crystal & system & method & remark & vertical emission energy if radiative (electron capture at charge -1) [eV] & vertical photoionization energy (electron release from charge -2) [eV] \\
\hline
monoclinic hafnium oxide & (H$_{i}$ + N$_{i}$) complex, μ$_{tot}$(q = -1) = 1 μB, μ$_{tot}$(q = -2) = 0 μB, q = -2 in a metastable atomic configuration & DFT-HSE06 & one charge is never the lowest (negative U); the same atoms are lower as another defect; such energies were too low in their lab check & 1.14 & 4.43 \\